First-principles data

SrCaGe [P4/nmm], Y substituting for Ca, 1 in 8 by r²SCAN (remark: doubtful: the moment doesn't fit the electron count, so bands are partly filled on this k-mesh) => total spin magnetic moment of the cell 0.796 μ_B, maximum local spin moment 0.088 μ_B
Sr2Ag4ZnAl3 [P-4m2, No. 115], neutral vacancy on the strontium sublattice (V_Sr), supercell size: 40 atoms by PBEsol+D3(BJ) => mean density of states in a window of roughly ±0.4 eV centred on EF 0.546 states/eV per atom